First-principles data

unsupported (111) nanosheet comprising 5 cationic layers of orthorhombic Pca21-HfO2, polar direction c, N-for-O substitution on the positive side and F-for-O on the negative side, each at 1 per 45 Å²
functional: r2SCAN+rVV10
remark: not checked against measurements; the k-mesh can miss a band edge
surface ionization energy at the positive end of the polarization: 6.58 eV
ionization energy of the negative polar surface: 6.96 eV
EA of the positively polarized surface: 2.16 eV
electron affinity (EA) on the face with negative polarisation charge: 2.54 eV
theoretical bandgap energy (counting any surface states): 4.42 eV

free-standing (001) slab of monoclinic (P21/c) ZrO2 with 4 cation layers, clean slab
functional: HSE06 on r2SCAN+rVV10 geometries
remark: not checked against measurements; the k-mesh can miss a band edge
mean IE of the two faces: 8.05 eV
EA (average of both surfaces): 3.00 eV
theoretical bandgap energy (counting any surface states): 5.05 eV

t-Hf0.5Zr0.5O2 (001) slab in vacuum (P42/nmc, 6 cation layers), 2 HCl adsorbed on each side of the slab per 26 Å² cell, Hf and Zr on alternating planes, indexed to a 3.6 × 3.6 × 5.2 Å bulk cell
functional: HSE06 on r2SCAN+rVV10 geometries
remark: not checked against measurements; sensitive to the arrangement of H; the k-mesh can miss a band edge
mean IE of the two faces: 8.72 eV
EA (average of both surfaces): 3.92 eV
theoretical bandgap energy (counting any surface states): 4.80 eV